Computed values

formula, system, theory, remark, mean polar off-centring of tin along the a axis [Å], polar displacement parallel to b averaged over tin sites [Å], average polar shift of Sn in the c direction [Å], point-charge polarization with formal ionic charges [μC cm⁻²]
RP-type layered perovskite Ca5Sn4O13, "stress-free, space group Cmc21, the ideal Ruddlesden-Popper cell's axes a ≤ b", PBEsol, not checked against measurements, 0.013, 0.013, 0.000, 6.8